{"compound": "B dopant occupying Si site 7 in the film of an a-Ti0.33(Si,Ge)0.67-on-Si0.5Ge0.5 contact (coordination 4 Ti + 2 Ge + 2 Si, sample 4)", "method": "HSE06 + spin-orbit coupling", "segregation energy relative to the bulk [eV]": -0.68, "electron Schottky barrier shift ΔφBn [eV]": 0.000}
{"compound": "Sb dopant occupying the Ge position at site 1, next to 1 Ti and 4 Ge, within amorphous Ti0.33(Si,Ge)0.67 in contact with Si0.5Ge0.5 (sample 2)", "method": "HSE06 + spin-orbit coupling", "segregation energy relative to the bulk [eV]": -1.10, "electron Schottky barrier shift ΔφBn [eV]": -0.193}
{"compound": "a-Mo0.33Si0.67/Si (contact sample 2, dopant: Sb_Si, plane 3, site 4, NN: 4 Si)", "method": "HSE06 + spin-orbit coupling", "segregation energy relative to the bulk [eV]": -0.95, "electron Schottky barrier shift ΔφBn [eV]": -0.491}
{"compound": "Al dopant occupying the Ge position at site 1, next to 5 Ti and 1 Ge, within amorphous Ti0.50(Si,Ge)0.50 in contact with Si0.5Ge0.5 (sample 13)", "method": "HSE06 + spin-orbit coupling", "segregation energy relative to the bulk [eV]": -0.89, "electron Schottky barrier shift ΔφBn [eV]": -0.114}
{"compound": "P-doped a-Ni0.50Si0.50/Si contact sample 2 (dopant on Si site 3, layer 1, coordination: 2 Ni + 2 Si)", "method": "r²SCAN (VASP, unrelaxed, k points: 4)", "segregation energy relative to the bulk [eV]": -0.55, "electron Schottky barrier shift ΔφBn [eV]": -0.267}
{"compound": "P for Si in plane 3 (site 1, with 1 Ge and 3 Si as neighbours) at a contact of amorphous Ti0.50(Si,Ge)0.50 on Si0.5Ge0.5, wide sample 10", "method": "HSE06 (our DFT code, unrelaxed)", "segregation energy relative to the bulk [eV]": -0.83, "electron Schottky barrier shift ΔφBn [eV]": -0.388}
{"compound": "selenium impurity occupying germanium site 3 in plane 5, surrounded by 1 Ge and 3 Si, at an amorphous Ti0.50(Si,Ge)0.50 contact on Si0.5Ge0.5 (sample 4)", "method": "r²SCAN (VASP, relaxed, k points: 4)", "segregation energy relative to the bulk [eV]": -0.5, "electron Schottky barrier shift ΔφBn [eV]": -0.490, "volume change on adding the dopant [Å3]": 6.75}
{"compound": "B for Si in the film (site 1, with 3 Ti and 3 Si as neighbours) at a contact of amorphous Ti0.50Si0.50 on Si, wide sample 6", "method": "HSE06 + spin-orbit coupling", "segregation energy relative to the bulk [eV]": 0.18, "electron Schottky barrier shift ΔφBn [eV]": 0.014}
{"compound": "As for Si in plane 4 (site 4, with 4 Si as neighbours) at a contact of amorphous Ti0.50Si0.50 on Si, sample 26", "method": "HSE06 (VASP, unrelaxed, k points: 2)", "segregation energy relative to the bulk [eV]": -0.19, "electron Schottky barrier shift ΔφBn [eV]": -0.483}
{"compound": "amorphous Ti0.62(Si,Ge)0.38 contact on Si0.5Ge0.5 (sample 3) with Ga in place of the plane-1 Si atom at site 1 (adjacent to 3 Ti, 2 Ge and 1 Si)", "method": "HSE06 + spin-orbit coupling", "segregation energy relative to the bulk [eV]": -0.88, "electron Schottky barrier shift ΔφBn [eV]": -0.063}
{"compound": "Si-site S at the junction of amorphous Ti0.50(Si,Ge)0.50 with Si0.5Ge0.5 (wide sample no. 1, plane 1, site no. 1, local environment: 2 Ge, 2 Si)", "method": "HSE06 + spin-orbit coupling", "segregation energy relative to the bulk [eV]": -2.39, "electron Schottky barrier shift ΔφBn [eV]": -0.108}
{"compound": "Sb impurity occupying Si site 4 in the amorphous Ti0.50Si0.50 contact film on Si (sample 3, neighbouring atoms: 7 Ti and 3 Si)", "method": "r²SCAN (VASP, relaxed)", "segregation energy relative to the bulk [eV]": 0.62, "electron Schottky barrier shift ΔφBn [eV]": 0.01, "volume change on adding the dopant [Å3]": 8.54}
{"compound": "a-Ti0.50Si0.50/Si (contact sample 1, dopant: Sn_Si, plane 2, site 1, NN: 4 Si)", "method": "HSE06 + spin-orbit coupling", "segregation energy relative to the bulk [eV]": -0.13, "electron Schottky barrier shift ΔφBn [eV]": 0.122}
{"compound": "As substituting for Ge in an amorphous Ti0.50(Si,Ge)0.50 contact film on Si0.5Ge0.5 (sample 6, site 6, 5 Ti and 2 Si neighbors)", "method": "r²SCAN (VASP, unrelaxed, k points: 2)", "segregation energy relative to the bulk [eV]": -1.10, "electron Schottky barrier shift ΔφBn [eV]": -0.013}
{"compound": "a-Pt0.50Si0.50/Si (contact sample 1, dopant: Se_Si, plane 1, site 1, NN: 4 Si)", "method": "r²SCAN (our DFT code, on VASP's structure, k points: 4)", "segregation energy relative to the bulk [eV]": -1.53, "electron Schottky barrier shift ΔφBn [eV]": -0.492}
{"compound": "a-Ni0.50Si0.50/Si (contact sample 4, dopant: Sb_Si, plane 4, site 3, NN: 4 Si)", "method": "r²SCAN (VASP, unrelaxed, k points: 4, spin orbit: False)", "segregation energy relative to the bulk [eV]": -0.59, "electron Schottky barrier shift ΔφBn [eV]": -1.061}
{"compound": "a-Ti0.50Ge0.50/Ge (contact sample 2, dopant: As_Ge, plane 3, site 1, NN: 4 Ge)", "method": "r²SCAN (VASP, unrelaxed, k points: 4)", "segregation energy relative to the bulk [eV]": -0.51, "electron Schottky barrier shift ΔφBn [eV]": -0.424}
{"compound": "Ga-for-Si substitution at plane 5, site 3 (4-fold coordinated by Si) in wide sample 3 of the a-Ti0.50Si0.50-on-Si contact", "method": "HSE06 (VASP, unrelaxed, spin: True)", "segregation energy relative to the bulk [eV]": -0.98, "electron Schottky barrier shift ΔφBn [eV]": 0.447}
{"compound": "P at film void site 2 (neighbors Ti ×3, Si ×5) in a-Ti0.50Si0.50/Si contact stack sample #23", "method": "HSE06 + spin-orbit coupling", "segregation energy relative to the bulk [eV]": 0.52, "electron Schottky barrier shift ΔφBn [eV]": 0.087}
{"compound": "Se-doped a-Ti0.50Si0.50/Si contact (wide sample 9, dopant on Si site 1 in the film, next to 2 Ti + 2 Si)", "method": "HSE06 + spin-orbit coupling", "segregation energy relative to the bulk [eV]": -2.09, "electron Schottky barrier shift ΔφBn [eV]": -0.126}
{"compound": "P_Si at the a-Ni0.50(Si,Ge)0.50/Si0.5Ge0.5 interface (sample 3, plane 4, site 1, coordinated by 4 Si)", "method": "r²SCAN (VASP, unrelaxed, k points: 4)", "segregation energy relative to the bulk [eV]": -0.52, "electron Schottky barrier shift ΔφBn [eV]": -0.561}
{"compound": "Al for Si in plane 4 (site 3, with 4 Si as neighbours) at a contact of amorphous Ti0.50Si0.50 on Si, wide sample 3", "method": "HSE06 + spin-orbit coupling", "segregation energy relative to the bulk [eV]": -1.15, "electron Schottky barrier shift ΔφBn [eV]": 0.301}
{"compound": "a-Hf0.50Si0.50/Si (contact sample 3, dopant: P_Si, plane 4, site 1, NN: 4 Si)", "method": "HSE06 + spin-orbit coupling", "segregation energy relative to the bulk [eV]": -0.4, "electron Schottky barrier shift ΔφBn [eV]": -0.396}
{"compound": "P-doped a-Zr0.50Si0.50/Si contact sample 2 (dopant on Si site 2, layer 2, coordination: 1 Zr + 4 Si)", "method": "r²SCAN (VASP, unrelaxed, k points: 4)", "segregation energy relative to the bulk [eV]": -0.47, "electron Schottky barrier shift ΔφBn [eV]": -0.192}
{"compound": "C_i in the film of the a-Ti0.50Si0.50/Si contact stack (site 2, coordination shell of 1 Ti, sample #4)", "method": "r²SCAN (VASP, relaxed, cutoff ev: 500)", "segregation energy relative to the bulk [eV]": -1.04, "electron Schottky barrier shift ΔφBn [eV]": 0.188, "volume change on adding the dopant [Å3]": 13.0}
{"compound": "a-Pt0.50Si0.50/Si (contact sample 2, dopant: B_Si, plane 3, site 4, NN: 4 Si)", "method": "HSE06 + spin-orbit coupling", "segregation energy relative to the bulk [eV]": -0.07, "electron Schottky barrier shift ΔφBn [eV]": 0.471}
{"compound": "Sn_Si at the a-Ti0.33(Si,Ge)0.67/Si0.5Ge0.5 interface (sample 3, plane 4, site 2, coordinated by 4 Si)", "method": "HSE06 + spin-orbit coupling", "segregation energy relative to the bulk [eV]": 0.15, "electron Schottky barrier shift ΔφBn [eV]": -0.033}
{"compound": "In_Ge substitutional defect with 1 Ti, 1 Ge and 3 Si nearest neighbors at site 4 in plane 3 of Si0.5Ge0.5/a-Ti0.33(Si,Ge)0.67 interface sample 4", "method": "HSE06 + spin-orbit coupling", "segregation energy relative to the bulk [eV]": -0.76, "electron Schottky barrier shift ΔφBn [eV]": 0.469}
{"compound": "a-Ti0.50Si0.50/Si (contact sample 11, dopant: In_Si, plane 3, site 1, NN: 4 Si)", "method": "r²SCAN (VASP, unrelaxed)", "segregation energy relative to the bulk [eV]": -0.61, "electron Schottky barrier shift ΔφBn [eV]": 0.237}
{"compound": "a-Ni0.50Si0.50/Si (contact sample 4, dopant: Sn_Si, plane 3, site 3, NN: 4 Si)", "method": "HSE06 + spin-orbit coupling", "segregation energy relative to the bulk [eV]": -0.07, "electron Schottky barrier shift ΔφBn [eV]": -0.05}